Calculated properties

[r2SCAN+rVV10] GdPSe3S (P-1): density of states effective mass of holes = 4.2 m_e, N_V (300 K) = 2.2e+20 cm^-3, spacing between the uppermost valence band and the next one of like spin = 0.13 eV
[r2SCAN+rVV10] BaSe2O5 (barium pyroselenite) (C2/c): density of states effective mass of holes = 3.2 m_e, N_V (300 K) = 1.4e+20 cm^-3, VB1–VB2 splitting = 0.38 eV
[r2SCAN+rVV10] In2SiF6 (Fmmm): density of states effective mass of holes = 1.5 m_e, N_V (300 K) = 4.8e+19 cm^-3, VB1–VB2 splitting = 2.36 eV
[r2SCAN+rVV10] SmTeI (Pmmn): density of states effective mass of holes = 1.2 m_e, N_V (300 K) = 3.4e+19 cm^-3, VB1–VB2 splitting = 0.04 eV
[r2SCAN+rVV10] N2H8SnP4O13 (P-1): density of states effective mass of holes = 17 m_e, N_V (300 K) = 1.8e+21 cm^-3, VB1–VB2 splitting = 0.01 eV
[r2SCAN+U+rVV10] LiVCl4 (P-1): density of states effective mass of holes = 5.4 m_e, N_V (300 K) = 3.1e+20 cm^-3, spacing between the uppermost valence band and the next one of like spin = 0.44 eV
[r2SCAN+rVV10] Cd5GeBr12 (C2/m): density of states effective mass of holes = 5.7 m_e, N_V (300 K) = 3.5e+20 cm^-3, VB1–VB2 splitting = 0.77 eV
[r2SCAN+rVV10] Cm(NO3)(OH)2 (P21): density of states effective mass of holes = 14 m_e, N_V (300 K) = 1.3e+21 cm^-3, spacing between the uppermost valence band and the next one of like spin = 0.09 eV
[DFT-HSE06] Ba4Ir3O10 (Cmce): density of states effective mass of holes = 2.8 m_e, N_V (300 K) = 1.1e+20 cm^-3
[r2SCAN+rVV10] UNaO3Cl (P21/m): density of states effective mass of holes = 5.8 m_e, N_V (300 K) = 3.5e+20 cm^-3, VB1–VB2 splitting = 0.10 eV
[r2SCAN+rVV10] AgPSe3F6 (C2/m): density of states effective mass of holes = 3.4 m_e, N_V (300 K) = 1.6e+20 cm^-3, VB1–VB2 splitting = 0.00 eV
[r2SCAN+rVV10] C12H12CdN12 (P-1): density of states effective mass of holes = 13 m_e, N_V (300 K) = 1.2e+21 cm^-3, VB1–VB2 splitting = 0.02 eV
[DFT-r2SCAN] SnKH3 (P21/m): density of states effective mass of holes = 1.2 m_e, N_V (300 K) = 3.4e+19 cm^-3, VB1–VB2 splitting = 0.98 eV
[DFT-r2SCAN] PbSO4 (plumbous sulfate) (Pnma): density of states effective mass of holes = 5.3 m_e, N_V (300 K) = 3.1e+20 cm^-3, VB1–VB2 splitting = 0.00 eV
[r2SCAN+rVV10] HgAg5Cl12 (P-1): density of states effective mass of holes = 13 m_e, N_V (300 K) = 1.1e+21 cm^-3, spacing between the uppermost valence band and the next one of like spin = 0.06 eV
[r2SCAN+rVV10] PuI4 (plutonium(IV) iodide) (P-1): density of states effective mass of holes = 3.9 m_e, N_V (300 K) = 1.9e+20 cm^-3, spacing between the uppermost valence band and the next one of like spin = 0.01 eV
[r2SCAN+rVV10] C22H16Cd3N30S6 (P-1): density of states effective mass of holes = 7.7 m_e, N_V (300 K) = 5.3e+20 cm^-3, VB1–VB2 splitting = 0.04 eV
[r2SCAN+U+rVV10] Mn2CdI6 (C2/m): density of states effective mass of holes = 5.3 m_e, N_V (300 K) = 3e+20 cm^-3, spacing between the uppermost valence band and the next one of like spin = 0.00 eV
[r2SCAN+rVV10] BiHF10B2 (P21/m): density of states effective mass of holes = 7.3 m_e, N_V (300 K) = 4.9e+20 cm^-3, VB1–VB2 splitting = 0.14 eV
[r2SCAN+U+rVV10] Mn2MgI6 (C2/m): density of states effective mass of holes = 2.9 m_e, N_V (300 K) = 1.2e+20 cm^-3, spacing between the uppermost valence band and the next one of like spin = 0.04 eV
[r2SCAN+rVV10] InS (indium(II) sulfide) (C2/m): density of states effective mass of holes = 0.70 m_e, N_V (300 K) = 1.5e+19 cm^-3, VB1–VB2 splitting = 1.12 eV
[r2SCAN+rVV10] GeO2N (P2/m): density of states effective mass of holes = 9.7 m_e, N_V (300 K) = 7.5e+20 cm^-3, VB1–VB2 splitting = 0.02 eV
[r2SCAN+rVV10] Bi2ZnO4 (C2/m): density of states effective mass of holes = 1.5 m_e, N_V (300 K) = 4.7e+19 cm^-3, VB1–VB2 splitting = 0.06 eV
[r2SCAN+rVV10] AgSeH (Aem2): density of states effective mass of holes = 0.52 m_e, N_V (300 K) = 9.4e+18 cm^-3, VB1–VB2 splitting = 1.59 eV
[r2SCAN+rVV10] CdBr (C2/m): density of states effective mass of holes = 7.9 m_e, N_V (300 K) = 5.6e+20 cm^-3, VB1–VB2 splitting = 1.32 eV
[r2SCAN+rVV10] CH5MnO4P (Pnma): density of states effective mass of holes = 14 m_e, N_V (300 K) = 1.3e+21 cm^-3, spacing between the uppermost valence band and the next one of like spin = 0.00 eV
[r2SCAN+rVV10] C12H8Ag3N3O7 (P-1): density of states effective mass of holes = 9.4 m_e, N_V (300 K) = 7.2e+20 cm^-3, VB1–VB2 splitting = 0.00 eV
[r2SCAN+rVV10] Rh2S2IBr (Cm): density of states effective mass of holes = 4.5 m_e, N_V (300 K) = 2.4e+20 cm^-3, VB1–VB2 splitting = 0.15 eV
[r2SCAN+rVV10] CaTe2F10 (C2/c): density of states effective mass of holes = 6.1 m_e, N_V (300 K) = 3.8e+20 cm^-3, VB1–VB2 splitting = 0.00 eV
[r2SCAN+rVV10] C7H14INaO6 (C2221): density of states effective mass of holes = 12 m_e, N_V (300 K) = 1e+21 cm^-3, VB1–VB2 splitting = 0.00 eV
[r2SCAN+rVV10] LiTeO2Cl (P21/m): density of states effective mass of holes = 4.6 m_e, N_V (300 K) = 2.4e+20 cm^-3, VB1–VB2 splitting = 0.46 eV
[r2SCAN+rVV10] Tl2CaSe2O6 (C2/m): density of states effective mass of holes = 2.2 m_e, N_V (300 K) = 8.5e+19 cm^-3, VB1–VB2 splitting = 0.32 eV